r²SCAN+rVV10 run on Cs6SCl2 (Pnnm) finished: S 3p PDOS at EF (states/eV/S atom) = 0.030, Cl 3p PDOS at EF (states/eV/Cl atom) = 0.011
r²SCAN run on SmRe4Si2 (P4_2/mnm) finished: Sm 5d PDOS at EF (states/eV/Sm atom) = 0.45, Re 5d PDOS at EF (states/eV/Re atom) = 0.60, Si 3p PDOS at EF (states/eV/Si atom) = 0.15
r²SCAN run on TaNb6Al (Pm-3) finished: Ta 5d PDOS at EF (states/eV/Ta atom) = 0.76, Nb 4d PDOS at EF (states/eV/Nb atom) = 0.87, Al 3p PDOS at EF (states/eV/Al atom) = 0.17
r²SCAN run on Ti4FePt5 (P4/mmm) finished: Ti 3d PDOS at EF (states/eV/Ti atom) = 1.17, Fe 3d PDOS at EF (states/eV/Fe atom) = 1.05, Pt 5d PDOS at EF (states/eV/Pt atom) = 0.25
r²SCAN run on U2Pt2In (P4/mbm) finished: U 6d PDOS at EF (states/eV/U atom) = 0.59, U 5f PDOS at EF (states/eV/U atom) = 1.43, Pt 5d PDOS at EF (states/eV/Pt atom) = 0.16, In 5s PDOS at EF (states/eV/In atom) = 0.021, In 5p PDOS at EF (states/eV/In atom) = 0.36
r²SCAN run on La2MgPd5 (I4mm) finished: La 5d PDOS at EF (states/eV/La atom) = 0.49, La 4f PDOS at EF (states/eV/La atom) = 0.063, Pd 4d PDOS at EF (states/eV/Pd atom) = 0.17
r²SCAN run on Ti4Cu2O (Fd-3m) finished: Ti 3d PDOS at EF (states/eV/Ti atom) = 0.82, Cu 3d PDOS at EF (states/eV/Cu atom) = 0.13, O 2p PDOS at EF (states/eV/O atom) = 0.031
r²SCAN run on Pt4Cu2In2B (I4/mmm) finished: Pt 5d PDOS at EF (states/eV/Pt atom) = 0.43, Cu 3d PDOS at EF (states/eV/Cu atom) = 0.090, In 5s PDOS at EF (states/eV/In atom) = 0.080, In 5p PDOS at EF (states/eV/In atom) = 0.36, B 2p PDOS at EF (states/eV/B atom) = 0.33
r²SCAN run on Ca3Pt8Bi (R3m) finished: Ca 3d PDOS at EF (states/eV/Ca atom) = 0.19, Pt 5d PDOS at EF (states/eV/Pt atom) = 0.46, Bi 6s PDOS at EF (states/eV/Bi atom) = 0.011, Bi 6p PDOS at EF (states/eV/Bi atom) = 0.90
r²SCAN run on BaSr2Zn4 (Immm) finished: Ba 5d PDOS at EF (states/eV/Ba atom) = 1.41, Sr 4d PDOS at EF (states/eV/Sr atom) = 0.92, Zn 3d PDOS at EF (states/eV/Zn atom) = 0.005
r²SCAN run on FeCo3 (Imma) finished: Fe 3d PDOS at EF (states/eV/Fe atom) = 0.31, Co 3d PDOS at EF (states/eV/Co atom) = 0.65
r²SCAN run on Ti3Mn5P4 (Pm) finished: Ti 3d PDOS at EF (states/eV/Ti atom) = 0.73, Mn 3d PDOS at EF (states/eV/Mn atom) = 0.63, P 3p PDOS at EF (states/eV/P atom) = 0.10
r²SCAN run on LaMgFeAl2 (P4/mmm) finished: La 5d PDOS at EF (states/eV/La atom) = 0.59, La 4f PDOS at EF (states/eV/La atom) = 0.076, Fe 3d PDOS at EF (states/eV/Fe atom) = 0.45, Al 3p PDOS at EF (states/eV/Al atom) = 0.11
r²SCAN run on BaRhAl2 (Pnma) finished: Ba 5d PDOS at EF (states/eV/Ba atom) = 0.64, Rh 4d PDOS at EF (states/eV/Rh atom) = 0.53, Al 3p PDOS at EF (states/eV/Al atom) = 0.59
r²SCAN run on Sc3Cu7Zn2 (R-3m) finished: Sc 3d PDOS at EF (states/eV/Sc atom) = 1.19, Cu 3d PDOS at EF (states/eV/Cu atom) = 0.14, Zn 3d PDOS at EF (states/eV/Zn atom) = 0.014
r²SCAN run on W6MoCr (P4/mmm) finished: W 5d PDOS at EF (states/eV/W atom) = 0.35, Mo 4d PDOS at EF (states/eV/Mo atom) = 0.48, Cr 3d PDOS at EF (states/eV/Cr atom) = 0.87
r²SCAN+rVV10 run on CaMgBi (I4/mmm) finished: Ca 3d PDOS at EF (states/eV/Ca atom) = 0.21, Bi 6s PDOS at EF (states/eV/Bi atom) = 0.009, Bi 6p PDOS at EF (states/eV/Bi atom) = 0.15
r²SCAN+rVV10 run on BiSb2As (R3m) finished: Bi 6s PDOS at EF (states/eV/Bi atom) = 0.017, Bi 6p PDOS at EF (states/eV/Bi atom) = 0.12, Sb 5s PDOS at EF (states/eV/Sb atom) = 0.021, Sb 5p PDOS at EF (states/eV/Sb atom) = 0.16, As 4s PDOS at EF (states/eV/As atom) = 0.040, As 4p PDOS at EF (states/eV/As atom) = 0.11
r²SCAN run on La6Zn2N (P21/c) finished: La 5d PDOS at EF (states/eV/La atom) = 0.85, La 4f PDOS at EF (states/eV/La atom) = 0.085, Zn 3d PDOS at EF (states/eV/Zn atom) = 0.012, N 2p PDOS at EF (states/eV/N atom) = 0.085
r²SCAN run on VFeRu (P-3m1) finished: V 3d PDOS at EF (states/eV/V atom) = 0.74, Fe 3d PDOS at EF (states/eV/Fe atom) = 0.37, Ru 4d PDOS at EF (states/eV/Ru atom) = 0.25
r²SCAN run on Ta2NbV (P4/mmm) finished: Ta 5d PDOS at EF (states/eV/Ta atom) = 1.00, Nb 4d PDOS at EF (states/eV/Nb atom) = 0.98, V 3d PDOS at EF (states/eV/V atom) = 1.25
r²SCAN run on Ti2MoSi6 (C222) finished: Ti 3d PDOS at EF (states/eV/Ti atom) = 0.60, Mo 4d PDOS at EF (states/eV/Mo atom) = 0.50, Si 3p PDOS at EF (states/eV/Si atom) = 0.079
r²SCAN run on Sr2PdCu3Ge4 (P-4m2) finished: Sr 4d PDOS at EF (states/eV/Sr atom) = 0.42, Pd 4d PDOS at EF (states/eV/Pd atom) = 0.37, Cu 3d PDOS at EF (states/eV/Cu atom) = 0.15, Ge 4s PDOS at EF (states/eV/Ge atom) = 0.067, Ge 4p PDOS at EF (states/eV/Ge atom) = 0.53
r²SCAN+rVV10 run on Ba6As2PO (P2_1/c) finished: Ba 5d PDOS at EF (states/eV/Ba atom) = 0.38, As 4s PDOS at EF (states/eV/As atom) = 0.014, As 4p PDOS at EF (states/eV/As atom) = 0.11, P 3p PDOS at EF (states/eV/P atom) = 0.082, O 2p PDOS at EF (states/eV/O atom) = 0.027
r²SCAN run on Ca6BiO8 (Fm-3m) finished: Ca 3d PDOS at EF (states/eV/Ca atom) = 0.032, Bi 6s PDOS at EF (states/eV/Bi atom) = 0.81, Bi 6p PDOS at EF (states/eV/Bi atom) = 0.002, O 2p PDOS at EF (states/eV/O atom) = 0.25
r²SCAN run on HfNb2Fe9 (R-3m) finished: Hf 5d PDOS at EF (states/eV/Hf atom) = 0.32, Nb 4d PDOS at EF (states/eV/Nb atom) = 1.28, Fe 3d PDOS at EF (states/eV/Fe atom) = 0.43
r²SCAN run on LaHfPt2Al (I-4m2) finished: La 5d PDOS at EF (states/eV/La atom) = 0.87, La 4f PDOS at EF (states/eV/La atom) = 0.12, Hf 5d PDOS at EF (states/eV/Hf atom) = 1.09, Pt 5d PDOS at EF (states/eV/Pt atom) = 0.28, Al 3p PDOS at EF (states/eV/Al atom) = 0.55
r²SCAN run on ZrTaCr (Imma) finished: Zr 4d PDOS at EF (states/eV/Zr atom) = 1.02, Ta 5d PDOS at EF (states/eV/Ta atom) = 0.88, Cr 3d PDOS at EF (states/eV/Cr atom) = 0.81
r²SCAN run on LaRhSbO (P4/nmm) finished: La 5d PDOS at EF (states/eV/La atom) = 0.20, La 4f PDOS at EF (states/eV/La atom) = 0.079, Rh 4d PDOS at EF (states/eV/Rh atom) = 1.08, Sb 5s PDOS at EF (states/eV/Sb atom) = 0.004, Sb 5p PDOS at EF (states/eV/Sb atom) = 0.54, O 2p PDOS at EF (states/eV/O atom) = 0.043
r²SCAN run on ZrPdZnAl (F-43m) finished: Zr 4d PDOS at EF (states/eV/Zr atom) = 0.61, Pd 4d PDOS at EF (states/eV/Pd atom) = 0.19, Zn 3d PDOS at EF (states/eV/Zn atom) = 0.008, Al 3p PDOS at EF (states/eV/Al atom) = 0.22
r²SCAN run on Ca3Ni2Zn2P4 (P-3m1) finished: Ca 3d PDOS at EF (states/eV/Ca atom) = 0.14, Ni 3d PDOS at EF (states/eV/Ni atom) = 1.02, Zn 3d PDOS at EF (states/eV/Zn atom) = 0.002, P 3p PDOS at EF (states/eV/P atom) = 0.27
r²SCAN run on Pr2Mo2C3 (P2_1/c) finished: Pr 5d PDOS at EF (states/eV/Pr atom) = 0.47, Mo 4d PDOS at EF (states/eV/Mo atom) = 0.57, C 2p PDOS at EF (states/eV/C atom) = 0.094